Calculated properties

Within r²SCAN shifted to the HSE06 gap, Ca3Na3IO8 in R-3m is found to have a theoretical onset above band gap of 0.17 eV, an onset of direct absorption at 10 per μm of 5.93 eV, a direct absorption at 589 nm of 0.00 per μm and an efficiency of an ideal solar cell 0.5 μm thick by direct absorption of 7.4 %.
NiLaLiP2 in P4/nmm was studied in r2SCAN meta-GGA, where its formation energy equals -1.14 eV/atom.
Within r²SCAN+rVV10, ZrZnCs2S4 in Fddd is found to have a formation energy of -1.51 eV/atom.
TbHg3 in P63/mmc was studied in r2SCAN meta-GGA, where its states at Fermi level with spin-orbit coupling equals 0.50 per eV per atom.
tetragonal scheelite lutetium orthoniobate was studied in r2SCAN meta-GGA, where its gap slope with pressure equals 1.9 meV/GPa, its theoretical gap slope with log volume equals -0.28 eV, its theoretical least direct gap slope with log volume equals -0.68 eV and its hydrostatic bulk modulus equals 150 GPa.
Eu7Cl2F12 in P-6 was studied in r2SCAN meta-GGA, where its mean Bader charge (Eu) equals 1.68 e, its mean Bader charge (Cl) equals -0.82 e and its mean Bader charge (F) equals -0.84 e.
Within r2SCAN meta-GGA, Zn5Pt4Ni in P4/mmm is found to have an electrons per atom (filled shells, Ni 3d) of 9.1, a band centre from the Fermi level (filled shells, Ni 3d) of -1.73 eV, an electrons per atom (filled shells, Pt 5d) of 9.3, a band centre from the Fermi level (filled shells, Pt 5d) of -3.44 eV, an electrons per atom (filled shells, Zn 3d) of 10 and a band centre from the Fermi level (filled shells, Zn 3d) of -7.44 eV.
Within r²SCAN with spin–orbit coupling, vuagnatite (CaAlSiO5H) is found to have a r2SCAN gap with the coupling of 6.31 eV.
Pu3NaRb4O12 in C2/m was studied in r²SCAN+U, where its magnetic moment equals 0.15 μB/atom.
In2Au2Y3 in Cmmm was studied in r2SCAN meta-GGA, where its magnetic moment equals 0.00 μB/atom.
Within r2SCAN meta-GGA, Pt7InBi2P2 in I4/mmm is found to have a reflectance (450 nm) of 63 %, a reflectance (550 nm) of 65 %, a reflectance (633 nm) of 62 % and a reflectance (650 nm) of 61 %.
Within r2SCAN meta-GGA, SnHfRa2O6 in Fm-3m is found to have an electron density of states mass of 0.35 m_e, an effective density of conduction states at 300 K of 5.1e+18 per cm³, a distance to the next conduction band of 1.18 eV, a hole mass of 2.3 m_e, a hole density of states mass of 9.8 m_e and an effective density of valence states at 300 K of 7.7e+20 per cm³.
Within r2SCAN meta-GGA, ScNi2P2 in I4/mmm is found to have a unscreened plasma energy of free electrons of 4.10 eV, a least unscreened plasma energy over polarisations of 3.91 eV, a lowest plasmon of 19.51 eV, a sunlight absorbed by an opaque piece of 46 %, a daylight through a 10 nm film of 27 % and a width of hyperbolic range of 0.00 eV.
Within r2SCAN meta-GGA, Ga2RhY8 in C2/m is found to have a mean Bader charge (Y) of 1.00 e, a mean Bader charge (Rh) of -3.12 e and a mean Bader charge (Ga) of -2.44 e.
trisodium trithioarsenite in P213 was studied in r2SCAN meta-GGA, where its theoretical least direct gap equals 2.95 eV.
Ru2SrBaO8 in R-3 was studied in r2SCAN meta-GGA, where its magnetic moment equals 0.00 μB/atom.
Within r2SCAN meta-GGA, Cu5Ni in Amm2 is found to have a resistivity times mean free path along worst axis of 8.55 ×10⁻¹⁶ Ω m².
C20H22CuO4 in P-1 was studied in r²SCAN+rVV10, where its magnetic moment equals 0.02 μB/atom.
Ir3TaZr2 in Immm was studied in r2SCAN meta-GGA (remark: metallic, and in good metals electrons carry most of the heat), where its bulk over shear modulus equals 2.75, its longitudinal sound speed equals 4.76 km/s, its transverse sound speed equals 2.36 km/s, its mean sound speed equals 2.65 km/s, its Debye temperature equals 302 K and its minimum lattice thermal conductivity equals 0.77 W/(m K).
Ca2MnSbO6 in P-1 was studied in r²SCAN+U, where its Neel temperature equals 15 K, its mean field temperature equals 22 K, its Curie Weiss temperature equals 1.5 K, its magnon bandwidth equals 4.1 meV, its fastest magnon speed equals 1.2 km/s and its slowest magnon speed equals 0.41 km/s.
Within r2SCAN meta-GGA, Ca2MgAu4Sn3 in P-4m2 is found to have a field gradient Vzz (Ca) of 0.85 ×10²¹ V/m², a field gradient's asymmetry (Ca) of 0.54, a quadrupole coupling size (Ca) of 0.841 MHz, a highest NQR line (Ca) of 0.175 MHz, a field gradient Vzz (Mg) of 0.21 ×10²¹ V/m² and a field gradient's asymmetry (Mg) of 0.00.
NbPd2Au in Pmmn was studied in r2SCAN meta-GGA, where its shear modulus equals 70.8 GPa, its Young's modulus equals 191 GPa, its Poisson ratio equals 0.35, its density equals 13.1 g/cm³, its hydrostatic bulk modulus equals 207 GPa and its universal anisotropy index equals 0.63.
Within r2SCAN meta-GGA, AgHfSc2N in P4/mmm is found to have a volume of 17.1 Å³/atom.
Within r2SCAN meta-GGA, Gd3AsS2 in P-3m1 is found to have a volume of 23.1 Å³/atom.